Q: What does DFT-HSE06 give for phosphorus in an interstitial position (P_i) in α-aluminum oxide [#167] (charge state -1)?
A: The distance from P to O (the nearest O) is 1.62 Å, the stretching force constant between P and O (the nearest O) is 29.3 eV/Å², the distance from P to Al (the nearest Al) is 2.09 Å, the stretching force constant between P and Al (the nearest Al) is 21.1 eV/Å², the distance from P to Al (the 2nd nearest Al) is 2.19 Å and the stretching force constant between P and Al (the 2nd nearest Al) is 12.7 eV/Å².